formula & symmetry & system & functional & result \\
\hline
Ba2AuGa3Ge4 & P-4m2, no. 115 & - & r2SCAN & bulk resistivity times mean free path along the axis where the product is largest 106 ×10⁻¹⁶ Ω m² \\
KTlCaBr6 & P-31c, no. 163 & - & r²SCAN+rVV10 & formation enthalpy -1.46 eV per atom \\
LiFeInF6 & P4_2nm, no. 102 & - & r²SCAN+U & electron mass m* in the basal (ab) plane 0.62 m0; electron m* (∥ c) 0.58 m0 \\
Hf6IrSn2 & P-62m, no. 189 & - & r2SCAN & Hf 5d partial density of states at the Fermi level per eV per Hf atom 0.76; Ir 5d partial density of states at the Fermi level per eV per Ir atom 0.30; Sn 5s partial density of states at the Fermi level per eV per Sn atom 0.011; Sn 5p partial density of states at the Fermi level per eV per Sn atom 0.17 \\
B20 CrSi & - & - & r2SCAN & mean Bader effective charge Q_B of Cr 0.47 e; mean Bader effective charge Q_B of Si -0.47 e \\
Sr2CaWO6 & Pmmn & - & r2SCAN & mass per unit volume 5.77 g/cm^3 \\
Li3Ta7O19 & P6_3/m, no. 176 & - & r2SCAN & E above hull 66 meV/atom; E_coh per atom 6.90 eV per atom; mass per unit volume 7.86 g/cm^3; formation energy E_f calculated with spin–orbit coupling (SOC) -2.954 eV per atom \\
Ca3Pd2Au2Ge4 & Immm, no. 71 & - & r2SCAN & n(Pd 4d) per atom summed over filled states 9.3; occupied Pd 4d band centre relative to E_F -3.68 eV; n(Au 5d) per atom summed over filled states 9.7; occupied Au 5d band centre relative to E_F -5.27 eV; n(Ge 4s) per atom summed over filled states 1.5; occupied Ge 4s band centre relative to E_F -8.96 eV \\
YScAs & I4/mmm, no. 139 & - & r2SCAN & spectral position of the reflectivity minimum 520 nm; reflectance at the dip 30 % \\
Ti5Nb2Rh & Fmm2, no. 42 & - & r2SCAN & electric field gradient V_zz at Nb 4.21 ×10²¹ V/m²; η_Q(Nb) 0.63; Nb quadrupolar coupling constant C_Q (absolute value) 32.6 MHz; highest Nb NQR frequency 5.25 MHz; electric field gradient V_zz at Rh -1.83 ×10²¹ V/m²; η_Q(Rh) 0.55 \\
NiRh2Pt9 & P4/mmm, no. 123 & - & r2SCAN & magnetic moment 0.57 Bohr magnetons per atom \\
K2PS5 & P-1, no. 2 & - & HSE06 & calculated minimum direct energy gap 3.07 eV; calculated band gap in the presence of spin-orbit coupling 3.07 eV \\
C10H6O2S2 & P2_1/c, no. 14 & - & r²SCAN+rVV10 & n(C 2p) per atom summed over filled states 2.7; C 2p-band center vs. VBM (occupied states) -4.66 eV; n(H 1s) per atom summed over filled states 0.7; H 1s-band center vs. VBM (occupied states) -6.04 eV; n(O 2p) per atom summed over filled states 4.6; O 2p-band center vs. VBM (occupied states) -3.46 eV \\
Y2W2O9 & P-1, no. 2 & - & r²SCAN + spin-orbit coupling & spin splitting of the valence band 0.00 meV; α (VB spin splitting) 0.00 eV Å; conduction-band spin splitting Δ_c 0.00 meV; SOC-induced spin-splitting parameter α (conduction band) 0.00 eV Å \\
C22H18Cr2HgO10 & P-1, no. 2 & - & r²SCAN+rVV10 & energy offset between the first and second valence bands 0.07 eV \\
Au2Zn5 & C2/c & - & r2SCAN & plasma frequency ω_p 6.82 eV; square root of the mean-square Fermi velocity 9.98 ×10⁵ m/s; λ × ρ_0 11.4 ×10⁻¹⁶ Ω m²; min. plasma freq. 6.22 eV; maximum plasma energy ħω_p 7.47 eV; resistivity scaling figure of merit ρλ for the best axis 9.44 ×10⁻¹⁶ Ω m² \\
VW2Mn5B2 & P4/mbm & - & r2SCAN & V 3d partial density of states at the Fermi level per eV per V atom 0.25; W 5d partial density of states at the Fermi level per eV per W atom 0.31; Mn 3d partial density of states at the Fermi level per eV per Mn atom 0.73; B 2p partial density of states at the Fermi level per eV per B atom 0.026 \\
SrCa4O5 & C2/m, no. 12 & - & r2SCAN & stiffness coefficient c44 73.6 GPa; stiffness coefficient c55 76.3 GPa; stiffness coefficient c66 78.2 GPa; stiffness coefficient c15 -1.9 GPa; stiffness coefficient c25 -3.1 GPa; stiffness coefficient c35 3.4 GPa \\
Ba2Ge2Se5 & Pnma, no. 62 & - & r²SCAN+rVV10 shifted to the HSE06 gap & calculated absorption onset energy minus bandgap 0.07 eV; direct-transition absorption onset at α = 10 × 10⁴ cm⁻¹ 2.38 eV; α at 589 nm (direct transitions only) 2.1 per μm; ideal PCE at 0.5 μm absorber thickness (direct transitions only) 20.0 % \\
BaGdAgPo3 & Cmcm, no. 63 & 155Gd Mössbauer spectrum & r²SCAN+rVV10 & Gd IS (vs. SmPd3 source) 0.57 mm/s; e²qQ for Gd 1.36 mm/s; electric field gradient V_zz at Gd 3.10 ×10²¹ V/m²; η_Q(Gd) 0.80 \\
Ti4Rh3Pd & Pmma, no. 51 & - & r2SCAN & g(E_F) 0.81 per eV per atom \\
C8H14N2O7 & P-1, no. 2 & - & HSE06 & calculated band gap 5.60 eV \\
MnFeIrGa & F-43m & - & r2SCAN & g(E_F) 0.46 per eV per atom \\
Ba2Zn3In5 & P-4m2, no. 115 & - & r2SCAN & unscreened free-electron (Drude) plasma energy 4.65 eV; lowest principal unscreened plasma frequency 3.79 eV; ħω of the lowest plasmon 10.58 eV; −Re(ε)/Im(ε) at a wavelength of 633 nm 0.26; solar absorptivity of the opaque material 37 %; daylight transmission at 10 nm thickness 22 % \\
RbNaBeBr4 & P2_1/m, no. 11 & - & r²SCAN+rVV10 & energy offset between the first and second valence bands 0.16 eV \\
YVO4 & P4/nbm, no. 125 & - & r²SCAN + spin-orbit coupling & spin splitting of the valence band 0.00 meV; α (VB spin splitting) 0.00 eV Å; conduction-band spin splitting Δ_c 0.00 meV; SOC-induced spin-splitting parameter α (conduction band) 0.00 eV Å \\
Cs2Tm2HfTe6 & C2/m & - & r²SCAN+rVV10 shifted to the HSE06 gap & RI (long-wavelength limit) 2.60; ε_∞ 6.78; refractive index n (λ = 589 nm) 3.23; long-wavelength refractive-index anisotropy 0.267; Δn at 589 nm 0.803; direct-transition absorption onset at α = 1 × 10⁴ cm⁻¹ 2.11 eV \\
Rb3Ca2H7 & I4/mmm, no. 139 & - & r²SCAN shifted to the HSE06 gap & RI (long-wavelength limit) 1.66; ε_∞ 2.74; refractive index n (λ = 589 nm) 1.70; long-wavelength refractive-index anisotropy 0.002; Δn at 589 nm 0.004; constringence 21 \\
Ba2Ga5Sn3 & P-4m2, no. 115 & - & r2SCAN & electric field gradient V_zz at Ba 1.04 ×10²¹ V/m²; η_Q(Ba) 0.09; Ba quadrupolar coupling constant C_Q (absolute value) 5.91 MHz; highest Ba NQR frequency 2.96 MHz \\
LuNi4B & P6/mmm, no. 191 & - & r2SCAN & bulk resistivity times mean free path along the axis where the product is largest 23.0 ×10⁻¹⁶ Ω m² \\
Ta2Se9 & P-1, no. 2 & - & r²SCAN+rVV10 & energy offset between the first and second valence bands 0.03 eV \\
SrNiPtAl5 & Imm2, no. 44 & - & r2SCAN & formation enthalpy -0.69 eV per atom \\